Simulation summary

Within mBEEF, SnIn2GeP4 (Fmm2) (under biaxial strain of +3% in the (001) plane) is found to have a density of states within about 0.2 eV of the Fermi energy of 0.092 states/eV per atom.
Within DFT (r2SCAN), Mg2Hg4SSe5 (P3m1) (under biaxial strain of -1% in the (0001) plane) is found to have a (0001) out-of-plane strain of 0.889 %.
Within DFT (r2SCAN), Mo2W2PdPt7 (Pmm2) is found to have a length of lattice vector a of 2.765 Å, a lattice parameter b of 3.962 Å, a length of lattice vector c of 16.59 Å, a calculated density of 18.56 g/cc, an avg. NN distance r_NN of 2.731 Å and a shortest Pt–neighbor distance in the first coordination shell of 2.703 Å.
Fe5Co4Pd (P4/mmm) was studied in MACE-MPA-0 (machine-learned potential), where its bulk modulus B equals 192 GPa.
Within DFT (r2SCAN), strontium stannate (SrSnO3) (Imma) is found to have a conduction-band effective mass of 0.33 m0.
Ta2Pb (I4/mmm) was studied in DFT (PBEsol), where its density of states within about 0.2 eV of the Fermi energy equals 0.427 states/eV per atom, its average electron speed at the Fermi level equals 5.260 10⁵ m/s, its G_VRH equals 79.55 GPa, its E_VRH equals 204.4 GPa, its elastic tensor component C11 equals 245.8 GPa and its elastic tensor component C12 equals 140.6 GPa.
Within PBEsol+SOC, 4H-silver ([11-20] axis strained uniaxially by +2%) is found to have a density of states within about 0.2 eV of the Fermi energy of 0.280 states/eV per atom and an average electron speed at the Fermi level of 13.46 10⁵ m/s.
Within DFT (r2SCAN), Pd5Ni4 (Immm) is found to have a longest Pd–X distance (X = first-shell neighbor) of 2.777 Å.